DFT results

| Crystal | Space group | System | Method | Result | observed |
|---|---|---|---|---|---|
| monoclinic Si$_5$C$_3$Ge$_2$ | Cm, no. 8 | - | DFT (PBEsol) | cell parameter a 5.665 Å; unit cell dimension b 3.269 Å; unit cell dimension c 14.82 Å | - |
| hexagonal tantalum disilicide | - | - | DFT (PBEsol) | cell parameter a 4.761 Å; unit cell dimension c 6.550 Å; mass density 9.187 g/cm3; mean distance to the closest neighbouring atom 2.564 Å; shortest interatomic distance 2.548 Å | a = 4.782, c = 6.569 Å (CrSi2 type, hexagonal), density 9.14 g/cm³ (given as specific gravity) |
| Si2GeN4 | P21/m | S substituting for N (site 4 of 4), 1 in 16 | DFT-LDA | cell parameter a 7.770 Å; unit cell dimension b 2.946 Å; unit cell dimension c 7.840 Å; average of the 3 shortest interatomic distances from the doping site 2.316 Å; relative change in mean atomic volume 2.995 % | - |
| trigonal CsTlSnF$_6$ | P3m1, no. 156 | - | DFT (PBE) | cell parameter a 6.340 Å; unit cell dimension c 5.595 Å | - |